Simulation summary

- monoclinic Fe3Si4 (space group C2/m), (100) slab, Si-terminated, with Fe beneath: r²SCAN mean surface energy 1.70 J/m², mean tensile surface stress averaged over directions -0.2 N/m
- Sr6Sc2Al4O15 (space group C2), Al vacancy, site 4c at 0.19 0.04 0.76, in the growth that favours it most: r2SCAN with HSE06 band edges (remark: further charges may be stable) formation energy with Fermi level at valence band top (charge +3) 0.26 eV, formation energy with Fermi level at valence band top (charge +2) 1.30 eV, formation energy with Fermi level at valence band top (charge +1) 2.47 eV, formation energy with Fermi level at valence band top (charge 0) 4.18 eV, formation energy with Fermi level at valence band top (charge -1) 6.10 eV, formation energy with Fermi level at valence band top (charge -2) 7.92 eV
- wurtzite zinc(II) oxide, complex of a Li dopant on a Zn site and an In dopant on a Zn site: r²SCAN lowest energy found relative to the nearest pair (charge 0, 4.56 Å apart) 0.18 eV
- tetragonal PrTeCl (space group P4/nmm), (001) slab, terminated by a half layer of Cl, with Pr beneath, from the bulk band edges: r2SCAN+rVV10 (remark: 4f levels left out) electron affinity 5.19 eV
- tetragonal ordered ZnTe0.25Se0.5S0.25 (space group I-42m), neutral Se vacancy, μ_Se at the Se-rich limit: r²SCAN unrelaxed formation energy 4.59 eV, change of net moment 0.0 μB
- monoclinic zirconium oxide (space group P2_1/c), complex of a Sc dopant on a Zr site and a Cl dopant on an O site: HSE06 (remark: the host may rearrange around Cl_O–Sc_Zr(+4)) metastable transition level above valence band (+4/+3) 0.46 eV, metastable transition level below conduction band (+4/+3) 4.75 eV
- monoclinic Zr2Sc6N (space group C2/c), (010) slab, terminated by 4 Sc, with Sc2Zr2N beneath: r²SCAN outer atoms move out from slab middle (Sc) -0.04 Å
- tetragonal SnLa3O2 (space group I4/mmm), (001) slab, terminated by a half layer of La, with O beneath: r²SCAN surface energy 0.87 J/m²